Computed values

According to DFT-r2SCAN, Ti2MoIr (space group Fm-3m) has a shear modulus of 92 GPa and a modulus of elasticity of 242 GPa.
At the DFT-r2SCAN level, CaPt3Ge (space group P4/nmm) shows a shear modulus of 59 GPa and a modulus of elasticity of 156 GPa.
According to r2SCAN+rVV10, orthorhombic Zn₃TeSe₂ (space group Imm2, No. 44) has a shear modulus of 28 GPa and a modulus of elasticity of 73 GPa.
At the DFT-r2SCAN level, Fe5Ni2ZnSb16 (space group P2/m) shows a shear modulus of 45 GPa and a modulus of elasticity of 112 GPa.
At the r2SCAN+rVV10 level, Pb2Sb2Te5 (space group P-3m1) shows a shear modulus of 23 GPa and a modulus of elasticity of 56 GPa.
At the DFT-r2SCAN level, cubic ZrNbTc₂ (space group Fm3̄m, No. 225) shows a shear modulus of 92 GPa and a modulus of elasticity of 241 GPa.
At the DFT-r2SCAN level, LaGd15Bi16O48 (space group R3) shows a shear modulus of 35 GPa and a modulus of elasticity of 92 GPa.
According to DFT-r2SCAN, rhombohedral Hf₂Be₁₇ (space group R3̄m, No. 166) has a shear modulus of 157 GPa and a modulus of elasticity of 338 GPa.
According to DFT-r2SCAN, rhombohedral Al₃₁NbO₄₈ (space group R3, No. 146) has a shear modulus of 145 GPa and a modulus of elasticity of 365 GPa.
At the DFT-PBEsol level, WMo (space group Cmmm) shows a shear modulus of 142 GPa and a modulus of elasticity of 369 GPa.
According to DFT-r2SCAN, cubic Y₃ZnN (space group Pm3̄m, No. 221) has a shear modulus of 66 GPa and a modulus of elasticity of 159 GPa.
According to r2SCAN+rVV10, monoclinic Ag₁₆Zn₈Sn₇MoTe₈S₂₄ (space group Cm, No. 8) has a shear modulus of 16 GPa and a modulus of elasticity of 44 GPa.
According to DFT-r2SCAN, huntite-type SmAl₃(BO₃)₄ has a shear modulus of 88 GPa and a modulus of elasticity of 231 GPa.
At the r2SCAN+rVV10 level, monoclinic Ba₃P₁₄ (space group P2₁/c, No. 14) shows a shear modulus of 15 GPa and a modulus of elasticity of 38 GPa.
According to r2SCAN+rVV10, orthorhombic Zr₃S (space group Cmcm, No. 63) has a shear modulus of 60 GPa and a modulus of elasticity of 156 GPa.
At the r2SCAN+rVV10 level, K4SrI6 (space group R-3c) shows a shear modulus of 6 GPa and a modulus of elasticity of 16 GPa.